Within HSE06, monoclinic P21/c Hf₀.₂₅Zr₀.₇₅O₂ with uncompensated V_O on 4.69% of the O sites (stress-free, one quasi-random Zr24Hf8O61 cell) (remark: not checked against measurements) is found to have an εr^S (static, mean) of 18.7, a ⟨ε∞⟩ of 5.09, a smallest principal component of the clamped static dielectric tensor of 15.5, an intermediate principal value of the clamped static dielectric tensor of 19.4 and a maximum principal value of the clamped static dielectric tensor (constant strain) of 21.3.

An O atom (bonded to 3 In and 1 Zn; 2.37 Å from the defect) at interstitial H (charge +1; as a hydroxyl; nearest metals Ga at 2.4 Å, In at 2.5 Å, In at 2.7 Å, In at 2.9 Å and In at 3.0 Å) in a-InGaZnO₄ was studied in LAK on r2SCAN geometries (remark: such values missed their lab check; a learned potential made the glass), where its ¹⁷O C_Q equals -1.72 MHz.